First-principles data

[r2SCAN] monoclinic Ta₂AgKSi₄O₁₄ [P2₁]: energy of formation = -2.82 eV/atom
[r2SCAN] Ga8Ge2O15 [C2/m]: energy of formation = -1.86 eV/atom